First-principles data

crystal & space group & measured & functional & modulus of rigidity (G) [GPa] & Young's modulus [GPa] & lateral contraction ratio ν & mass density [g/cm3] & bulk modulus [GPa] & AU \\
\hline
niobium tungsten boride Nb2W3B2 & C2/m, No. 12 & - & r²SCAN & 150 & 382 & 0.28 & 13.3 & 284 & 0.66 \\
Sc2Zr & C2/m & - & r²SCAN & 41.5 & 103 & 0.25 & 4.13 & 67.8 & 0.02 \\
HfZrPd2Cu2In2 & P-4m2, No. 115 & - & r²SCAN & 43.2 & 118 & 0.36 & 10.3 & 144 & 2.8 \\
Ba-Pt-Au compound BaPtAu3 & P63/mmc, No. 194 & - & r²SCAN & 19.4 & 54.4 & 0.40 & 13.2 & 92.5 & 2.5 \\
BiInO3 & Pna21 & - & r²SCAN & 48.2 & 125 & 0.30 & 8.73 & 98.4 & 0.64 \\
ScFe2B2C & I4/mmm, No. 139 & - & r²SCAN & 84.2 & 218 & 0.30 & 5.07 & 178 & 2.4 \\
Rb2Ni(H2P2O7)2·2H2O & P-1, No. 2 & - & r²SCAN+U & 13.0 & 33.1 & 0.27 & 2.81 & 23.0 & 2.6 \\
La4Se3S & Cmmm & - & r²SCAN+rVV10 & 36.3 & 94.3 & 0.30 & 6.25 & 77.5 & 3.2 \\
copper indium oxide Cu3In3O8 & P21/c, No. 14 & - & r²SCAN & 56.0 & 149 & 0.33 & 6.50 & 141 & 0.43 \\
Sc8GeSe4S3 & R-3m, No. 166 & - & r²SCAN & 56.4 & 140 & 0.24 & 4.50 & 91.4 & 0.76 \\
Nb-Ni-Bi compound Nb4NiBi2 & I4/mcm, No. 140 & - & r²SCAN & 56.2 & 145 & 0.29 & 10.1 & 110 & 0.20 \\
V3PtC & Pm-3m & - & r²SCAN & 140 & 348 & 0.24 & 9.60 & 225 & 0.19 \\
La2CrO2Se2 & P-1, No. 2 & - & r²SCAN & 36.2 & 94.0 & 0.30 & 6.12 & 75.7 & 0.76 \\
Cu2ZrSn & P63/mmc & - & r²SCAN & 55.0 & 144 & 0.31 & 8.31 & 126 & 0.36 \\
Y5Ir2In4 & Pbam & - & r²SCAN & 40.4 & 103 & 0.28 & 8.05 & 76.8 & 0.30 \\
Sc4SnGeN & Cmcm, No. 63 & - & r²SCAN & 54.1 & 137 & 0.26 & 4.72 & 95.9 & 0.59 \\
yttrium magnesium platinum silicide YMgPt4Si2 & Amm2, No. 38 & - & r²SCAN & 57.3 & 154 & 0.34 & 11.9 & 157 & 1.2 \\
Ba3AlS4Br & Pnma & - & r²SCAN+rVV10 & 23.2 & 59.5 & 0.28 & 4.27 & 44.8 & 0.20 \\
yttrium copper silicide YCu2Si & Cmcm, No. 63 & - & r²SCAN & 42.8 & 113 & 0.32 & 6.24 & 105 & 2.4 \\
magnesium phosphide MgP2 & Pna21, No. 33 & - & r²SCAN & 24.8 & 65.2 & 0.31 & 2.07 & 58.6 & 0.32 \\
C7H12N6 & P-1, No. 2 & - & r²SCAN+rVV10 & 11.1 & 28.2 & 0.27 & 1.52 & 17.5 & 4.3 \\
ordered Ga0.5Al0.5Bi & I-42d, No. 122 & - & r²SCAN+rVV10 & 25.5 & 64.3 & 0.26 & 6.73 & 45.4 & 0.52 \\
calcium copper oxide CaCu2O4 & I41/a, No. 88 & - & r²SCAN & 59.9 & 156 & 0.30 & 5.02 & 125 & 1.3 \\
zirconium chromium boride Zr2CrB6 & P6/mmm, No. 191 & - & r²SCAN & 216 & 493 & 0.14 & 5.75 & 229 & 0.14 \\
copper tungsten oxide Cu3WO6 & Pa-3, No. 205 & density = 6620 kg/m³, or 6.62 g/cm³ & r²SCAN & 57.7 & 151 & 0.31 & 6.69 & 131 & 0.02 \\
La-Mg-Sn compound La3Mg2Sn & Cmmm, No. 65 & - & r²SCAN & 19.1 & 49.4 & 0.29 & 5.18 & 39.1 & 3.9 \\
Mg-Au-Sn compound Mg2Au2Sn & P4/mbm, No. 127 & - & r²SCAN & 24.4 & 66.6 & 0.36 & 9.56 & 80.3 & 0.90 \\
RbAgSb2S4 & C2/c, No. 15 & - & r²SCAN+rVV10 & 10.0 & 26.0 & 0.30 & 4.21 & 19.8 & 1.4 \\
indium selenide InSe2 & C2/m, No. 12 & - & r²SCAN+rVV10 & 14.8 & 38.7 & 0.31 & 5.78 & 30.4 & 1.7 \\
Ta-Rh-Pd compound TaRhPd2 & P4/mmm, No. 123 & - & r²SCAN & 119 & 308 & 0.29 & 13.8 & 247 & 0.40 \\
La4AsTe3 & R-3m, No. 166 & - & r²SCAN+rVV10 & 31.1 & 80.1 & 0.29 & 6.45 & 62.5 & 2.8 \\
Mg4GaSn3 & P4/mmm & - & r²SCAN & 13.2 & 36.4 & 0.38 & 4.87 & 51.2 & 0.75 \\